First-principles data

Cr at the Σ5 (310)[001] symmetric tilt grain boundary in fcc Cu, one solute atom per 0.81 nm²
functional: r2SCAN
remark: not checked against measurements
surface segregation energy from a substitutional site in bulk Cu, solute left at its as-cleaved site (negative if bound): -0.15 eV